## ordered Zr0.5Ti0.5Se2 in P2/m, two-dimensional crystal, 2 layers
PBE+D3(BJ) results
remark: doubtful
density of states within about 0.2 eV of the Fermi energy: 0.164 states/eV per atom

## Cu-Al compound CuAl3 in P4/mmm, (110) facet, 7.9 Å film
PBEsol results
remark: doubtful: the k-mesh, or the interpolation on it, may be too coarse
density of states within about 0.2 eV of the Fermi energy: 0.422 states/eV per atom

## hcp aluminium, (10-10) facet, 7.4 Å film
PW91 results
density of states within about 0.2 eV of the Fermi energy: 0.422 states/eV per atom

## hexagonal close-packed elemental ruthenium
LDA (VWN) results
density of states within about 0.2 eV of the Fermi energy: 0.792 states/eV per atom

## ReCoB in Pnma, (100) surface, 5.6 Å film
r2SCAN results
density of states within about 0.2 eV of the Fermi energy: 0.700 states/eV per atom

## FeS in Pnma
optB86b-vdW results
density of states within about 0.2 eV of the Fermi energy: 0.724 states/eV per atom

## RuPdGe2 (ruthenium palladium germanide) in P21
r2SCAN results
remark: doubtful
density of states within about 0.2 eV of the Fermi energy: 0.145 states/eV per atom

## cementite (Fe3C) in Pnma, (100) surface, 7.5 Å film
PBE results
density of states within about 0.2 eV of the Fermi energy: 0.909 states/eV per atom
spin polarization P close to the Fermi level: -37.47 %
highest spin moment of any atom: 2.569 μB

## TiRuO4 (titanium ruthenium oxide) in Cmmm, (010) facet, 10.0 Å film
PBE results
density of states within about 0.2 eV of the Fermi energy: 0.463 states/eV per atom
spin polarization P close to the Fermi level: -21.91 %
highest spin moment of any atom: 0.878 μB

## epsilon-Ag3Sn, (100) facet, 7.2 Å film
WC results
density of states within about 0.2 eV of the Fermi energy: 0.293 states/eV per atom

## molybdenum monophosphide (MoP) in P-6m2, (11-20) facet, 6.4 Å film
PW91 results
density of states within about 0.2 eV of the Fermi energy: 0.757 states/eV per atom

## strontium iron arsenide (SrFe2As2) in I4/mmm, (101) facet, 7.4 Å film
PW91 results
remark: doubtful
density of states within about 0.2 eV of the Fermi energy: 0.832 states/eV per atom

## GeSiCSn in R3m, (11-20) facet, 9.3 Å film
BLYP results
density of states within about 0.2 eV of the Fermi energy: 0.254 states/eV per atom

## TbN in Fm-3m, (001) surface, 4.9 Å film
WC results
density of states within about 0.2 eV of the Fermi energy: 4.236 states/eV per atom
spin polarization P close to the Fermi level: -98.77 %
highest spin moment of any atom: 5.931 μB

## TaSnSe4 (tantalum tin selenide) in P2/m, two-dimensional crystal, 2 layers
PBE+D3(BJ) results
density of states within about 0.2 eV of the Fermi energy: 0.400 states/eV per atom

## MoPt2, (001) film, about 12 Å thick, with Ni for the outermost Pt
PBEsol results
density of states within about 0.2 eV of the Fermi energy: 1.045 states/eV per atom